Computed values

In4AlP2As3 (P1, No. 1), neutral Al antisite on the As site (next to 2 Al and 2 In), 30 atoms per supercell
functional: r2SCAN meta-GGA
remark: doubtful
calculated largest E_g near the Fermi energy: 0.352 eV

NiCuS4 (C2/c, No. 15), two-dimensional (2D) nanosheet, 2-layer slab
functional: r2SCAN+rVV10
remark: doubtful: the average over energy may be far from the value at the Fermi level itself, and can even change the other way
electronic density of states near the Fermi level (within about 0.2 eV): 0.584 states/eV per atom

Gd2Bi2S3O3 (Cm, No. 8)
functional: DFT (PBEsol)
remark: doubtful: the cell and its end members may not have kept one structure
excess enthalpy over a mechanical mixture of Cm GdBiO3 and Cm GdBiS3: -43.80 meV per atom

Sr2Ir2O7 (Fd-3m), neutral Ir vacancy, 44-atom cell
functional: r2SCAN meta-GGA
remark: doubtful: the cells may be in different spin or electronic states, so their differences needn't come from the stated change
electronic density of states near the Fermi level (within about 0.4 eV): 0.453 states/eV per atom
spin polarisation near the Fermi level: 35.57 %
net magnetic moment of the simulation cell (spin only): 5.085 μ_B
maximum atom-resolved spin moment: 0.848 μ_B

antifluorite Li2S (Fm-3m), (110) surface, 22.1 Å film
functional: PBEsol+D3(BJ)
surface energy σ: 0.91 J m⁻²

(10-11) Ca4Pt3 surface (R-3m, No. 166), 12.4 Å thick
functional: r2SCAN meta-GGA
nearest-neighbor distance averaged over all atoms: 2.871 Å
vertical distance between the film's topmost and bottommost nuclei: 11.43 Å
shortest interatomic distance: 2.756 Å

Zr3Pt5 (P4/mmm), Y substituting for Zr (14-fold site), 1 in 12
functional: r2SCAN meta-GGA
electronic density of states near the Fermi level (within about 0.4 eV): 0.443 states/eV per atom

SrLa2S2F4 (I4/mmm, No. 139), Ba substitutional on La, 1 of 10 replaced
functional: MACE-MPA-0 (machine-learned potential)
energy of substitution: 1.21 eV

(11-20) SrMnTeO6 surface (P312, No. 149), 7.6 Å thick
functional: DFT (PBEsol)
ionization energy: 5.61 eV

rutile GeO2 (P42/mnm), Bi substituting for Ge, 1 in 8
functional: r2SCAN+rVV10
remark: doubtful
net magnetic moment of the simulation cell (spin only): 0.249 μ_B
maximum atom-resolved spin moment: 0.061 μ_B

Ni2Fe2Co3 (Cm, No. 8)
functional: DFT (PBEsol)
lattice constant a: 4.265 Å
b-axis length: 2.464 Å
c-axis lattice parameter: 14.18 Å
crystal density: 9.091 g/cm3
nearest-neighbor distance averaged over all atoms: 2.452 Å
mean separation ⟨d⟩ between cobalt and its 12 closest neighbors: 2.462 Å

(010) In2Al3P4Sb surface (Cm, No. 8), 8.2 Å thick
functional: mBEEF
calculated min. direct gap: 1.796 eV

ordered Cd0.75Hg0.25S (Amm2, No. 38)
functional: r2SCAN meta-GGA
directionally averaged hole effective mass (harmonic mean): 0.305 m₀
G_Hill: 16.36 GPa
modulus of elasticity (Hill average): 45.01 GPa
ν_H: 0.376
speed of sound (longitudinal, polycrystalline): 3.902 km s⁻¹
aggregate shear-wave velocity V_S: 1.742 km s⁻¹

Mg2Si (dimagnesium silicide) (P4/nmm, No. 129)
functional: HSE06 hybrid DFT
remark: doubtful: it includes the strain energy of another functional's geometry
formation energy: -0.07 eV atom⁻¹
experimental value: Mg2Si (cubic, Fm-3m): formation enthalpy = -0.2197 eV/atom

CaMg6Zn6 (P6/mmm, No. 191)
functional: PET-OMAD-S (machine-learned potential)
lowest zone-center optical phonon frequency (negative if imaginary): 55.41 cm⁻¹

Ru2B3 (P63/mmc), Sc substituting for Ru, 1 in 16
functional: optB86b-vdW
remark: doubtful: it includes the strain energy of another functional's geometry
energy of substitution: 1.08 eV

Zr8Au (I4/mmm), (100) surface, 9.6 Å film
functional: r2SCAN+SOC
remark: doubtful: it includes the strain energy of another functional's geometry
surface energy σ: 1.80 J m⁻²

Nb3Ni (Pm-3n, No. 223), neutral Nb vacancy, 32 atoms per supercell
functional: r2SCAN meta-GGA
average outward displacement of the defect's nearest neighbors: -0.013 Å
maximum change in position of a host atom: 0.150 Å

AuGeAs2 (I-42d, No. 122), Ag substitutional on Au, 1 of 8 replaced
functional: MACE-MPA-0 (machine-learned potential)
energy of substitution: 0.24 eV

BaSr2O (Fd-3m, No. 227), Hf substitutional on Sr, 1 of 16 replaced
functional: rev-vdW-DF2
remark: doubtful: the moment doesn't fit the electron count, so bands are partly filled on this k-mesh
net magnetic moment of the simulation cell (spin only): 1.304 μ_B
maximum atom-resolved spin moment: 0.124 μ_B

Pd6CuZn2 (Fmmm), neutral Cu-on-Pd antisite (next to 2 Cu, 8 Pd and 2 Zn), 27-atom cell
functional: r2SCAN meta-GGA
average outward displacement of the defect's nearest neighbors: -0.029 Å
maximum change in position of a host atom: 0.085 Å

GeS2 (germanium disulphide) (I-42d, No. 122), Ir substitutional on Ge, 1 of 10 replaced
functional: HSE06 hybrid DFT
calculated electronic gap between occupied and empty levels: 0.671 eV
net magnetic moment of the simulation cell (spin only): 1 μ_B
maximum atom-resolved spin moment: 0.473 μ_B

Sc8Ag4LiMg2Cu (Imm2)
functional: PET-OMat-S (machine-learned potential)
G_Hill: 24.95 GPa
modulus of elasticity (Hill average): 66.19 GPa
highest Γ-point phonon frequency of the simulation cell: 343.9 cm⁻¹
excess enthalpy over a mechanical mixture of Amm2 Sc4Ag2MgCu and Amm2 Sc4Ag2LiMg: 1.402 meV per atom
ν_H: 0.326
speed of sound (longitudinal, polycrystalline): 4.588 km s⁻¹

(110) CoNiAs surface (F-43m, No. 216), 5.7 Å thick
functional: r2SCAN+rVV10
calculated VBM–CBM gap: 0.00 eV

HfTaSe (P4/nmm, No. 129)
functional: PET-MAD-S 1.6 (machine-learned potential)
remark: doubtful: it includes the strain energy of another functional's geometry
formation energy: -0.86 eV atom⁻¹

Ba3OS2 (P-3m1, No. 164), neutral Ba vacancy (next to 6 S), 24-atom simulation cell, with respect to the elemental phases
functional: r2SCAN meta-GGA
energy of formation: 7.89 eV

Ba3FeRuO8 (R3m)
functional: CHGNet 0.3.0 (machine-learned potential)
highest Γ-point phonon frequency of the simulation cell: 738.7 cm⁻¹

Y2MnFe3Ge4 (C222, No. 21)
functional: r2SCAN meta-GGA
magnetic moment: 1.00 μB/atom

La2Pt3Sn (P63/mmc, No. 194), neutral Pt antisite on the Sn site, 36 atoms per supercell
functional: HSE06 hybrid DFT
electronic density of states near the Fermi level (within about 0.4 eV): 0.546 states/eV per atom

Pt2Pd5Al (Pbam, No. 55), neutral Al vacancy, 32 atoms per supercell
functional: DFT (PBEsol)
electronic density of states near the Fermi level (within about 0.4 eV): 1.131 states/eV per atom

15R-carborundum, Re substitutional on Si (site 4 of 5), 1 of 35 replaced
functional: r2SCAN meta-GGA
lattice constant a: 3.088 Å
c-axis lattice parameter: 37.89 Å
average bond length at the dopant site (4 nearest neighbors): 2.003 Å
relative change in volume per atom: 0.930 %

Ti4Ir2Co (R-3m), neutral Co-on-Ir antisite, 28-atom cell
functional: r2SCAN meta-GGA
average outward displacement of the defect's nearest neighbors: -0.035 Å
maximum change in position of a host atom: 0.054 Å